First-principles data

formula & functional & C-H distance in the transition state (breaking bond) [Å] & magnitude of the transition state's imaginary frequency (rigid slab) [cm-1] & net Bader charge on the adsorbate in the transition state [e] & zero-point correction to the forward barrier [eV] \\
\hline
the reaction CH3NCH* → CH3NC* + H* on Ru(0001) & rev-vdW-DF2 & 1.48 & 712 & -0.53 & -0.16 \\